- orthorhombic perovskite strontium zirconium oxide [Pnma, orthorhombic], [010] axis strained uniaxially by -2%: DFT (r2SCAN) maximum distance from Sr to its first-shell neighbors 2.917 angstrom, mean transverse strain ε_trans 0.490 %
- Ba2SrTi3O9 [Cmmm, orthorhombic], (001)-plane biaxial strain: +1%: DFT-PBEsol maximum distance from Sr to its first-shell neighbors 2.819 angstrom, strain along the (001) plane normal -0.647 %
- SrTiGeO5 [P21/c, monoclinic], (001)-plane biaxial strain: -1.2%: DFT-PBEsol maximum distance from Sr to its first-shell neighbors 2.626 angstrom, strain along the (001) plane normal 0.869 %
- Sr4ScNbO8 [C2/m, monoclinic], [010] axis strained uniaxially by +0.5%: DFT-PBE maximum distance from Sr to its first-shell neighbors 3.012 angstrom, mean transverse strain ε_trans -0.107 %
- SrPSe3 [P21/c, monoclinic], (001)-plane biaxial strain: +1.5%: DFT-PBE maximum distance from Sr to its first-shell neighbors 3.365 angstrom, strain along the (001) plane normal -1.393 %
- SrPbCuO3 [Imm2, orthorhombic], at 2.5 GPa: DFT-PBEsol maximum distance from Sr to its first-shell neighbors 2.615 angstrom, volumetric change -2.209 %
- Sr2Tl2NP [Pmmm, orthorhombic], at 1 GPa: DFT (r2SCAN) maximum distance from Sr to its first-shell neighbors 3.317 angstrom, volumetric change -2.580 %
- Sr2BiNbO6 [Pmm2]: DFT-PBEsol maximum distance from Sr to its first-shell neighbors 2.502 angstrom
- SrCa3Si8 [C222], -3.6% uniaxial strain along [010]: DFT (r2SCAN) maximum distance from Sr to its first-shell neighbors 3.303 angstrom, mean transverse strain ε_trans 1.197 %
- BaSrZr2O6 [Imm2, orthorhombic], at 16 GPa: DFT (r2SCAN) maximum distance from Sr to its first-shell neighbors 2.567 angstrom, volumetric change -8.100 %
- Ba3SrSi8 [Cmmm, orthorhombic]: DFT-PBEsol maximum distance from Sr to its first-shell neighbors 3.426 angstrom
- Sr2RhO2S2 [Imm2, orthorhombic]: DFT-PBE maximum distance from Sr to its first-shell neighbors 3.428 angstrom
- Sr3Ca3Au2Hg2 [Amm2]: DFT-PBEsol maximum distance from Sr to its first-shell neighbors 3.878 angstrom
- Sr2RuNbO6 [C2/m, monoclinic], (001)-plane biaxial strain: -1.6%: DFT-PBEsol maximum distance from Sr to its first-shell neighbors 3.089 angstrom, strain along the (001) plane normal 1.699 %